{"compound": "5-atom Mg cluster on the bare InP(110) surface", "system": "lowest-energy structure found, unreacted with the surface", "method": "r2SCAN+rVV10", "remark": "this method missed its lab check; the intact adatom is only metastable; a larger cell may hold a lower, longer shape; the flat form isn't level", "island binding energy per atom with respect to well-separated adatoms (> 0 if bound) [eV]": -0.04}